DFT results

Ba2ZrTiO6 (Fm-3m); PBE (remark: doubtful: it includes the strain energy of another functional's geometry); ΔEf: -3.16 eV per atom